Calculated properties

* Ca2CdO3, (001) film, about 10 Å thick ({110} on the underlying cubic axes), with Mg for the outermost Ca: GGA-PBEsol mean nearest-neighbour (NN) spacing 2.169 Å, vertical height h between the lowest and highest atoms 8.007 Å, nearest-neighbor distance between a substituted site and the rest of the film 2.018 Å
* Cl₂HgO₂Pb₂ (C2/m), two-dimensional structure, 2 layers: r2SCAN+rVV10 mean nearest-neighbour (NN) spacing 2.411 Å, vertical height h between the lowest and highest atoms 10.89 Å, average layer-to-layer distance 6.572 Å
* CoRh₃Ru₃(112̄0) slab (R3m), 4.0 Å film: r²SCAN (remark: doubtful) mean nearest-neighbour (NN) spacing 2.465 Å, slab thickness between the outermost nuclei 2.543 Å, closest atom–atom distance 2.230 Å
* CrO₄Pd(010) slab (Cmmm), 9.5 Å film: r²SCAN mean nearest-neighbour (NN) spacing 1.902 Å, slab thickness between the outermost nuclei 8.601 Å, closest atom–atom distance 1.824 Å
* ordered Cs₀.₂Rb₀.₈Br(110) slab (I4/mmm), 13.9 Å film: HSE mean nearest-neighbour (NN) spacing 3.469 Å, slab thickness between the outermost nuclei 10.99 Å, closest atom–atom distance 3.436 Å
* AgCa₂N(001) slab (Cmcm), 14.6 Å film: GGA-PBEsol mean nearest-neighbour (NN) spacing 2.477 Å, slab thickness between the outermost nuclei 12.25 Å, closest atom–atom distance 2.336 Å
* Al₂FeRh(110) slab (P4/mmm), 8.2 Å film: r²SCAN mean nearest-neighbour (NN) spacing 2.475 Å, slab thickness between the outermost nuclei 6.843 Å, closest atom–atom distance 2.445 Å
* B₂CPt₂Th(100) slab (I4/mmm), 7.6 Å film: r²SCAN mean nearest-neighbour (NN) spacing 1.904 Å, slab thickness between the outermost nuclei 6.020 Å, closest atom–atom distance 1.491 Å
* Fe₂Hf₃In(101) slab (P4/mmm), 11.7 Å film: r²SCAN mean nearest-neighbour (NN) spacing 2.659 Å, slab thickness between the outermost nuclei 10.45 Å, closest atom–atom distance 2.458 Å
* Al₅Co₂Ir₂Ni, slab model of the (110) surface, about 8 Å thick ({101} on the underlying tetragonal axes), with Ag for the outermost Al: GGA-PBEsol mean nearest-neighbour (NN) spacing 2.450 Å, vertical height h between the lowest and highest atoms 7.808 Å, nearest-neighbor distance between a substituted site and the rest of the film 2.575 Å
* Y6CoBr10 (P-1), (001) surface, 8.4 Å film: HSE mean nearest-neighbour (NN) spacing 2.754 Å, slab thickness between the outermost nuclei 7.591 Å, closest atom–atom distance 2.454 Å
* CN₅Nb₄Ta₂(100) slab (C2/m), 16.9 Å film: r²SCAN mean nearest-neighbour (NN) spacing 2.163 Å, slab thickness between the outermost nuclei 15.39 Å, closest atom–atom distance 2.033 Å